| compound | system | method | remark | result |
|---|---|---|---|---|
| N-decorated O vacancy near the interface of amorphous Al2O3 on amorphous In3GaZn2O8 | in the amorphous Al2O3, 0.4 Å away from interface 1 | HISS | one site in one model; a metastable level in HSE06; the same calculation in HSE06 missed its lab check | thermodynamic transition level ε(+1/0) relative to the valence band maximum of amorphous In3GaZn2O8 1.93 eV; thermodynamic transition level ε(0/-1) relative to the valence band maximum of amorphous In3GaZn2O8 2.09 eV |
| extra H atom at an interstitial site near the amorphous HfO2/amorphous In3GaZn2O8 interface | within amorphous HfO2, 0.1 Å off interface 2, attached to 1 O in charge state q = +1, to 1 Hf and 1 In in charge state q = -1 | HISS | one site in one model; one charge is only metastable; the same calculation in HSE06 missed its lab check | thermodynamic transition level ε(+1/0) relative to the valence band maximum of amorphous In3GaZn2O8 5.97 eV |